Simulation summary

r²SCAN+rVV10 run on α-cristobalite SiO2(101) with 4.9 single silanols per nm², reaction O-H* + Si(nPr)Cl3 → O-Si(nPr)Cl2* + HCl (first ligand exchange), 1.63 nm² cell finished: Bader partial charge of the reacting oxygen atom at the transition state = -1.55 e, Bader partial charge of the reacting hydrogen atom at the transition state = 0.66 e, Bader partial charge of the reacting silicon atom at the transition state = 2.95 e, Bader partial charge of the reacting chlorine atom at the transition state = -0.73 e
harmonic transition-state theory on RPBE//rev-vdW-DF2 run on the reaction HF* → F* + H* on Ru(0001) precovered with 3.9 CO per nm², 1.02 nm² cell (remark: the reactant is unbound in this method, so this means little) finished: base-10 logarithm of the forward reaction rate constant in s⁻¹ at 200 °C = 9.8, base-10 logarithm of the forward reaction rate constant in s⁻¹ at 300 °C = 10.4, base-10 logarithm of the forward reaction rate constant in s⁻¹ at 400 °C = 10.8
harmonic transition-state theory on r²SCAN+rVV10//rev-vdW-DF2 run on SiF2* → SiF* + F* on the Si-terminated CoSi2(111) surface (remark: the same calculation in rev-vdW-DF2 missed its lab check on barriers) finished: base-10 logarithm of the forward reaction rate constant in s⁻¹ at 200 °C = 0.9, base-10 logarithm of the forward reaction rate constant in s⁻¹ at 300 °C = 3.0, base-10 logarithm of the forward reaction rate constant in s⁻¹ at 400 °C = 4.4, lg(k_rev/s⁻¹) at 300 °C, site-normalised, unit coverages = 4.2, base-10 logarithm of the reactive sticking coefficient at 300 °C = 0.0
B2GP-PLYP-D3(BJ)//ωB97X-D3(BJ) run on dissociative electron capture by gaseous ReI2 to give ReI + I⁻ (remark: not checked against measurements; a ground state's spin is unsure) finished: 0 K thermochemical limit for the reaction = 0.64 eV
ωB97M-V//r²SCAN+rVV10 with a CCSD(T) cluster correction run on otherwise H-covered Si(001) with a (2×1) reconstruction, reaction SiH2CH3* + H* → SiH2* + CH4(g) (elimination from an adsorbed fragment; the group's CH3 leaves with the other site's H) at neighbouring atoms of two dimers in one row (Si-SiH2CH3 and Si-H), 2.36 nm² cell (remark: not checked against measurements) finished: E_a = 3.13 eV
scalar-relativistic ωB97M-V run on neutral Fe atom interacting with a neutral Bi atom in vacuum, lowest electronic state found, spin-unrestricted (remark: unlike r2SCAN's) finished: net number of unpaired electrons at 0.4 Å = 1, net number of unpaired electrons at 0.7 Å = 1, net number of unpaired electrons at 0.9 Å = 1, net number of unpaired electrons at 1.3 Å = 3, net number of unpaired electrons at 2 Å = 1, net number of unpaired electrons at 2.2 Å = 1
r²SCAN on HSE06 geometries run on beta-silicon nitride, defect pair of a missing N atom and P on the Si site, charge -1, spin 1/2, on the N site with 3 Si at a mean 1.74 Å, about C1 symmetry, nucleus: Si with 3 N at 1.80 to 1.81 Å, 2.69 Å from the atom with the most spin (remark: this charge is never the stable one; the isotropic part lacks core polarization) finished: ²⁹Si isotropic hf coupling (A_xx + A_yy + A_zz)/3 = -424 MHz, ²⁹Si dipolar hyperfine coupling T (A∥ = a_iso + 2T) = -20.9 MHz
PBE0-D3(BJ) on r²SCAN+rVV10 geometries run on amorphous hydrogenated silicon nitride (SiN:H) with 20 atomic percent hydrogen (simulation cell Si44N62H26), reaction Si-N + H2O → Si-OH + H-N of one molecule with one Si-N bond, at one 1.79 Å bond picked for a low transition state and for a low product, with the attacked Si bonded to 1 H and 3 N, and the leaving N to 1 H and 2 Si at angles of 109° and 136° to the bond (remark: the glass is a bond-switching model) finished: calculated gamma-point energy gap of the simulation cell before exposure to the molecule = 6.19 eV, calculated supercell band gap at Γ with the unreacted molecule nearby = 6.06 eV, calculated zone-centre energy gap of the cell at the reaction's saddle point = 6.09 eV, calculated product-state energy gap of the cell at the Gamma point = 6.02 eV
rev-vdW-DF2 run on the reaction NCCN* → 2 CN* on Mo(110) (remark: this method missed its lab check) finished: barrier height from the adsorbed reactant to the transition state = 0.42 eV
r2SCAN run on amorphous indium zinc oxide with an atomic In:Zn ratio of 1:3, O atom (bonded to 2 In and 2 Zn; to 3 In and 2 Zn without the defect; 2.84 Å from the defect) at an O vacancy holding one H (charge -1; as H on metal; the missing O was bonded to 1 In and 3 Zn; nearest metals Zn at 2.0 Å, Zn at 2.1 Å, Zn at 2.4 Å, In at 2.5 Å and Zn at 3.1 Å) (remark: such values missed their lab check; a learned potential made the glass; it may ionize in a larger cell; metals trap two of the electrons, and in HSE06 such forms are almost never as stable as charge +1; includes a lasting rearrangement of the glass) finished: oxygen-17 quadrupolar coupling C_Q = 1.59 MHz, EFG tensor asymmetry = 0.39
TASK run on V_N near the Si3N4/GaN interface on the polar faces of GaN, 1.4 Å into the amorphous Si3N4 from interface 2, the N face, (000-1), of GaN against Si3N4, at a site bonded to 3 Si (remark: one site in one model; a metastable level in HSE06; not converged with the cell's size; the same calculation in HSE06 missed its lab check) finished: thermodynamic charge-state transition energy (0/-1) from the valence band top of GaN = 1.74 eV
LAK on r²SCAN geometries run on amorphous indium gallium oxide with an atomic In:Ga ratio of 1:2, O atom (bonded to 2 In and 2 Ga at 2.02 to 2.33 Å), defect-free, quenched sample 1 (remark: such values missed their lab check; a learned potential made the glass; the sign means little, as η is near 1) finished: oxygen-17 quadrupolar coupling C_Q = 2.46 MHz
r²SCAN+rVV10 run on Ti-substituted SrTiO3 perovskite (1 Ti replacing Sr, 1 Sr vacancy, 8-f.u. cell), lowest arrangement found, stress-free, space group P1, pseudocubic axes a ≤ b ≤ c (remark: not checked against measurements; functionals give different space groups; omits the quantum motion that keeps real SrTiO3 non-polar; includes local shifts around the defects) finished: average polar displacement of Ti along a = 0.011 Å, avg. Ti polar shift ∥ b = 0.070 Å, mean Ti polar displacement ⟨u_c⟩ = 0.300 Å
PBE0-D3(BJ)/SMD//B3LYP-D4 with no outer waters run on the aqueous equilibrium [Ru(H2O)6]²⁺ + C3H3N2⁻ ⇌ [Ru(C3H4N2)(OH)(H2O)4]⁺ + H2O, ligand, in any protonation state: pyrazole (remark: the same calculation in ωB97M-V/SMD missed its lab check; the method's mean absolute error on like measurements is 8.8 log units) finished: lg K for complex formation at 25 °C = 21.2
r²SCAN+rVV10 run on HNMe2 adsorbed on amorphous HfO2 with 6.7 F per nm², coverage 0.84 per nm², intact (remark: one small patch, and a learned potential made the glass; the surface is metastable, as it has a lower form; a bond of the surface opens) finished: surface distortion energy = 0.30 eV, adsorbate deformation energy = 0.06 eV, interaction energy of the deformed adsorbate and surface = -2.15 eV, nonlocal dispersion contribution to the adsorption energy = -0.27 eV
r2SCAN run on Cl on O's site in amorphous In-Ga-Zn oxide (In:Ga:Zn = 5:1:6), charge +1, as a chloride ion, with Cl bonded to Ga at 2.28 Å, In at 2.59 Å, In at 2.69 Å (remark: a learned potential made the glass) finished: harmonic frequency of the defect's highest localized mode with the host clamped = 281 cm⁻¹, Bader effective charge of that Cl = -0.63 e
HSE06 ΔSCF on r²SCAN+rVV10 geometries run on amorphous InGaZnO4 with 6.9 OH per nm², Ga atom (bonded to 3 Cl, and to O of the surface) of intact adsorbed GaCl3, coverage 0.86 per nm² (remark: its lab check passed, but had no case like this; one small patch, and a learned potential made the glass; the surface is metastable, as it has a lower form; at best metastable, as a reacted form is lower) finished: Ga 2p3/2 CLS relative to the substrate component = 2.00 eV
ωB97M-V//ωB97X-D3(BJ) run on gaseous InMeF(dmp), name: (3-dimethylaminopropyl)fluoro(methyl)indium (remark: not checked against measurements) finished: vertical ionization energy = 8.77 eV, ionization energy (adiabatic) = 7.72 eV
r²SCAN+rVV10 run on sulfur adatom on free-standing single-layer phosphorene (remark: not checked against measurements) finished: binding energy of the free neutral atom to the sheet (positive if bound) = 3.08 eV
r²SCAN+rVV10 run on a 6-atom Ti cluster on bare cubic TaN(100), distorted, lowest form found, unreacted with the surface (remark: this method missed its lab check; a larger cell may hold a lower, longer shape; rests on an intact structure that is metastable against reacting with the surface; the slab's magnetism may be an artefact; a soft, vacancy-free slab, unlike the real crystal) finished: average adatom–adatom binding energy per atom of the cluster, isolated-adatom reference (positive = attractive) = 1.14 eV, dissociation energy for loss of one atom as an isolated adatom = 1.88 eV, formation energy per atom with respect to bulk metal = 0.28 eV, E_b = (E_slab + n E_atom − E_cluster/slab)/n = 4.59 eV, energy to split into supported clusters of 4 and 2 atoms = 1.88 eV, energy to split into supported clusters of 3 and 3 atoms = 2.88 eV
optB88-vdW//rev-vdW-DF2 run on C6* chain scission to CCCC* and C2* on Rh(211), chain-C6: a chain of bare carbon atoms (remark: the same calculation in rev-vdW-DF2 missed its lab check) finished: barrier height from the adsorbed reactant to the transition state = 0.97 eV
harmonic transition-state theory on r²SCAN+rVV10//rev-vdW-DF2 run on surface reaction CH3(a) → CH2(a) + H(a) on the Si termination of HfSi(210) (unit cell axes b < c < a) (remark: the same calculation in rev-vdW-DF2 missed its lab check on barriers) finished: base-10 logarithm of the forward reaction rate constant in s⁻¹ at 200 °C = 4.8, base-10 logarithm of the forward reaction rate constant in s⁻¹ at 300 °C = 6.3, base-10 logarithm of the forward reaction rate constant in s⁻¹ at 400 °C = 7.3, lg(k_rev/s⁻¹) at 300 °C, site-normalised, unit coverages = 3.7
harmonic transition-state theory on rev-vdW-DF2 run on CF2C(O)CC(CF)O* fragmentation step giving CF2C(O)CCO* + CF* on an Cu(111) slab (remark: this method missed its lab check on barriers) finished: base-10 logarithm of the forward reaction rate constant in s⁻¹ at 200 °C = 3.5, base-10 logarithm of the forward reaction rate constant in s⁻¹ at 300 °C = 5.2, base-10 logarithm of the forward reaction rate constant in s⁻¹ at 400 °C = 6.3, lg(k_rev/s⁻¹) at 300 °C, site-normalised, unit coverages = 4.2
RPBE on rescaled rev-vdW-DF2 geometries run on inward diffusion of O at the Al-terminated RuAl(100) surface, 1.4 O atoms/nm², from its most stable site on the surface to that up to 2.15 Å deep (remark: not checked against measurements) finished: overall electronic energy barrier (w/o ZPVE) = 4.21 eV
scalar-relativistic r²SCAN run on neutral V atom interacting with a neutral W atom in vacuum, lowest electronic state found finished: ε_HOMO(R = 1.3 Å) = -3.34 eV, ε_HOMO(R = 1.4 Å) = -3.60 eV, ε_HOMO(R = 1.5 Å) = -3.85 eV, ε_HOMO(R = 1.6 Å) = -3.52 eV, ε_HOMO(R = 1.8 Å) = -4.13 eV, ε_HOMO(R = 2 Å) = -3.90 eV
HSE06-D3//r²SCAN+rVV10 run on HBr adsorbed on amorphous Al2O3 with 7.2 OH per nm², coverage 0.90 per nm², reacted: split into Br (unbound) and H (on O), 1 Br-H bond opened (remark: not checked against measurements; one small patch, and a learned potential made the glass; the surface is metastable, as it has a lower form; other products may be lower) finished: reactive adsorption energy relative to the gas-phase molecule (negative = exothermic) = -1.53 eV
r²SCAN-D4//ωB97X-D3(BJ) run on gas-phase dissociative ionization e⁻ + SeMe(vinyl) → Se(vinyl) + CH3⁺ + 2 e⁻ (remark: not checked against measurements) finished: 0 K thermochemical limit for the reaction = 12.55 eV
scalar-relativistic LDA run on neutral H atom interacting with a neutral Rh atom in vacuum, lowest electronic state found, relative to the separate atoms (remark: not checked against measurements) finished: E_int at R = 0.6 Å = 56.07 eV, E_int at R = 0.7 Å = 30.10 eV, E_int at R = 0.8 Å = 15.74 eV, E_int at R = 0.9 Å = 7.452 eV, E_int at R = 1 Å = 2.528 eV, E_int at R = 1.1 Å = -0.417 eV
r²SCAN + a Boltzmann size-effect model run on ScOs2 (space group P63/mmc), (0001) top surface, current along [11-20], single crystal with fully diffuse surfaces (remark: not checked against measurements; its bulk resistivity comes from a calculation that missed its lab check; the mean free path is too short for Boltzmann transport to be reliable) finished: thin-film resistivity at 295 K and 5 nm thickness = 119 μΩ cm, thin-film resistivity at 295 K and 10 nm thickness = 112 μΩ cm, thin-film resistivity at 295 K and 20 nm thickness = 108 μΩ cm
r²SCAN with a full core hole run on amorphous In-Ga-Zn oxide (In:Ga:Zn = 3:1:2), O atom (neighbours Zn at 2.00 Å (which has 4 O), Zn at 2.00 Å (4 O), Ga at 2.09 Å (5 O), In at 2.16 Å (6 O)), defect-free, quenched sample 1, 1 eV broadening, energy scale calibrated to ZnO's measured peak (remark: not checked against measurements; a learned potential made the glass) finished: O K-edge XAS peak cross-section (1st of 4 peaks) = 0.86 Mb, maximum cross-section σ_max of O K-edge absorption peak 2 of 4 = 0.77 Mb, peak absorption cross section σ_peak at the oxygen K edge (3rd peak out of 4) = 0.80 Mb, σ_peak (O K-edge, peak 4 of 4) = 0.63 Mb
RPBE run on Σ51 (117)[1-10] symmetric tilt grain boundary in rock-salt ZrN (remark: not checked against measurements; the cut leaves faces that lie above the crystal's plain ones) finished: separation energy = 1.79 J m⁻²
r²SCAN on PBEsol geometries run on tungsten (W) (space group No. 229), substitutional Al on the W site at the 1/2⟨111⟩ edge dislocation, Burgers vector 1/2⟨111⟩, line along ⟨112⟩, glide plane (110), one defect per 7.7 Å of line (remark: this method missed its lab check) finished: binding energy to the dislocation (positive = attractive) = 0.83 eV